DFT results

1. PdAgSn₄ (space group No. 123): LDA DOS within ~0.2 eV of EF 0.361 states/eV per atom
2. SrIrPb (space group P4/nmm), at 4 GPa: r2SCAN DOS within ~0.2 eV of EF 0.517 states/eV per atom
3. Ta₂Ti₂BiSb (space group No. 107): N12 (remark: doubtful: it relaxed to a cell whose proportions differ from the given one's by over 8%) DOS within ~0.2 eV of EF 0.662 states/eV per atom
4. In₇Te (space group No. 225), [110] axis strained by +1.5%, remaining dimensions unchanged: HSE06 (remark: doubtful: the k-mesh, or the interpolation on it, may be too coarse) DOS within ~0.2 eV of EF 0.393 states/eV per atom, ΔE vs. the undeformed cell 0.548 meV atom⁻¹, σ_uniaxial (tensile > 0) 0.491 GPa
5. SrMgLi₂Ga₂ (space group No. 164): PBEsol DOS within ~0.2 eV of EF 0.465 states/eV per atom
6. ordered Hf₀.₅Zr₀.₅ZnGa₂ (space group No. 139), under biaxial strain of -0.5% in the (110) plane: rMS-RPBEl DOS within ~0.2 eV of EF 0.263 states/eV per atom
7. RhCu₇ (space group No. 225): r2SCAN DOS within ~0.2 eV of EF 0.435 states/eV per atom
8. Ba4Mg3Li (space group P4/mmm): AM05 DOS within ~0.2 eV of EF 0.988 states/eV per atom
9. Hf5S4 (space group I4/m): vdW-DF2 (remark: doubtful) DOS within ~0.2 eV of EF 0.464 states/eV per atom
10. C15 TiCr₂, at 16 gigapascals: HSE06 DOS within ~0.2 eV of EF 0.324 states/eV per atom
11. CrB (space group P63/mmc): PBEsol DOS within ~0.2 eV of EF 0.684 states/eV per atom, mean Fermi velocity ⟨vF⟩ 2.811 10⁵ m/s
12. Y4SnSbS2 (space group P2/m): LDA (VWN) DOS within ~0.2 eV of EF 0.352 states/eV per atom